Simulation summary

SiF3-NHSiH3 + CH3COOH in aqueous solution, Si-N bond cleavage (silicon nitride cluster model), associative attack at 1 molar etchant, with 3 more water molecules included explicitly by r2SCAN-D4/SMD//B3LYP-D4 (remark: this method missed its lab check; another of the molecules may react from a side branch more easily; ωB97M-V's Si-N barriers are far below those from measured etch rates) -> per-bond log10 TST rate (rate in s⁻¹) for 1 M etchant at T = 25 °C 5.6
N vacancy complexed with OH near the Si3N4-Si(001) interface, in the silicon, 0.1 Å away from interface 1 by HSE06 (remark: one site in one model; shallow levels aren't counted; the passivant doesn't stay bonded at the defect) -> q for all E_F within the Si band gap 0.00 e
Nb2N [P-31m], Os migration by the vacancy mechanism, on Nb's site, paired with a vacancy of Nb by optB86b-vdW on r2SCAN geometries (remark: the same calculation in r2SCAN missed its lab check) -> extrinsic diffusion activation energy (fixed vacancy concentration) 2.59 eV
Si–Si bond-breaking reaction in H2O solution between the NH2O⁻ anion and an edge Si(OH)2-Si unit of the H-saturated Si10 cage representing a silicon (100) facet, associative attack at 1 molar etchant, with 3 more water molecules included explicitly by PBE0-D3(BJ)/SMD//B3LYP-D4 (remark: this method missed its lab check; the change with temperature is unreliable) -> per-bond log10 TST rate (rate in s⁻¹) for 1 M etchant at T = 80 °C 5.1